Calculated properties

Formula  Space group  System  Method  Remark  Result
Zn2Al5  No. 12  -  DFT (PBE)  without LO-TO splitting  ω_max(Γ) 308 cm⁻¹
Mg2Mn3O8  No. 12  -  WC  -  volume 10.1 Å^3/atom
AlBN2  No. 187  -  hybrid DFT (HSE06)  -  calculated energy gap 3.51 eV
YAl3N4  Cmmm  -1.5% biaxial strain in the (001) plane  PBE0@PBE  -  calculated smallest direct gap 3.560 eV
In3Ga2AlN6  No. 8  -  MACE-MPA-0 (machine-learned potential)  -  bulk modulus B 126 GPa
Zr2CN  Fmmm  -  SevenNet-l3i5 (machine-learned potential)  -  volume 12.8 Å^3/atom
Al4P3As  No. 166  -  GFN1-xTB (tight binding)  -  volume 17.1 Å^3/atom
Al3Sb2Bi  No. 119  -  DFT (PBE)  doubtful  static dielectric constant 17.7